Simulation summary

Calculations on O at a subsurface interstitial position under TiN(100) (1.4 O atoms/nm², most stable site 2.15 to 4.3 Å deep) with rev-vdW-DF2 yield a vibrational wavenumber of O in the frozen host (lowest of its three modes) of 627 cm-1, a second lowest of the three O normal-mode frequencies in a rigid host of 684 cm-1 and a highest of the three O normal-mode frequencies in a rigid host of 703 cm-1.

Calculations on the transition-state structure for O diffusing into Ti5Si3(0001) (Si/Ti termination) (2.1 O atoms/nm², between its most stable site on the surface and that up to 2.15 Å deep) with rev-vdW-DF2 yield a lower of the two O vibrational frequencies perpendicular to the path (host atoms fixed) of 444 cm-1 and a higher of the two O vibrational frequencies perpendicular to the path (host atoms fixed) of 681 cm-1.

Calculations on subsurface interstitial O under the Si-terminated hexagonal MoSi2(10-11) surface (the most weakly bound atom of an adsorbed layer of 9.8 O atoms/nm² (7 per cell), with the others left on the surface, most stable site up to 2.15 Å deep) with rev-vdW-DF2 (remark: the layer reconstructs the surface, and other reconstructions may be lower; a whole plane shifted sideways, so it may depend on the slab's size; metastable, as a structure with a displaced host atom lies lower) yield a vibrational wavenumber of O in the frozen host (lowest of its three modes) of 309 cm-1, a second lowest of the three O normal-mode frequencies in a rigid host of 617 cm-1 and a highest of the three O normal-mode frequencies in a rigid host of 787 cm-1.

Calculations on an added oxygen atom in amorphous Ta50C25N25 (in one cell, at the most stable site, with nearby atoms Ta 1.99, Ta 2.01, Ta 2.21 Å away) with r2SCAN (remark: a most stable site has a host atom moved to another place, and a lower one may have been missed; a learned potential made the glass) yield a vibrational frequency ν_min of O (lowest of 3 modes, fixed host) of 375 cm-1, a middle of the three O normal-mode frequencies in a rigid host of 452 cm-1 and a highest of the three normal-mode frequencies of oxygen in a rigid host of 596 cm-1.